Computed values

* strontium nickel osmium oxide Sr₂NiOsO₆ [R-3, no. 148]: r2SCAN+U dNN(Os–O) 1.92 Å, dNN(Ni–O) 2.04 Å, dNN(Sr–O) 2.58 Å
* copper gallium silicide Cu₆GaSi [P-6m2, no. 187]: r2SCAN silicon 3p occupation number per atom 3.4, occupied Si 3p band center relative to the Fermi level -4.41 eV
* ScZrRuAl [P4mm]: r2SCAN EFG Vzz (Sc) 0.40 ×10²¹ V/m², asymmetry parameter η of the Sc EFG tensor 0.00, unsigned quadrupole coupling constant (QCC) of Sc 2.10 MHz, highest Sc NQR frequency 0.450 MHz, EFG Vzz (Zr) 1.10 ×10²¹ V/m², asymmetry parameter η of the Zr EFG tensor 0.00
* La2SbTe [R-3m]: r2SCAN+rVV10 unscreened Drude plasma energy 4.00 eV, lowest plasmon frequency 1.23 eV, transparency bandwidth above the plasmon resonance 0.28 eV, solar absorptivity of the opaque material 62 %, luminous transmittance T_lum for a 10 nm thin film 50 %, bandwidth of hyperbolic dispersion 0.00 eV